Calculated properties

compound, case, theory, remark, result
"the aqueous conversion of [Ge(C3H4O3)(OH)2(H2O)] (trigonal bipyramidal, singlet, ligand bound by 1 alcohol O and 1 carboxyl O) to [Ge(C3H4O3)(OH)2] (tetrahedral, singlet, ligand bound by 1 alcohol O and 1 carboxyl O)", "balanced by liquid water; ligand, in any protonation state: L-lactate", r2SCAN-D4/SMD//B3LYP-D4 with no outer waters, not checked against measurements, standard ΔG at 25 °C 14.3 kJ/mol
reaction MoCl2(OH)(g) + e⁻ → MoCl(OH)⁻(g) + Cl(g), -, r2SCAN-D4//ωB97X-D3(BJ), not checked against measurements, thermodynamic energy threshold E_thr at 0 K 2.78 eV